CaCN2 in R-3m, no. 166
functional: r2SCAN meta-GGA
computed band gap: 3.99 eV

sphalerite (ZnS), at a pressure of 5 GPa
functional: HSE06@PBE
computed band gap: 3.71 eV
expt.: ZnS (sphalerite, F-43m) at ambient pressure: band gap = 3.7 eV (0 K)

perovskite KZnF3 in Pm-3m, no. 221, at a pressure of 3 GPa
functional: PBE0@PBE
computed band gap: 7.31 eV

TiAgIrAl in F-43m, on the lattice of TiRuIrAl
functional: WC
computed band gap: 0.00 eV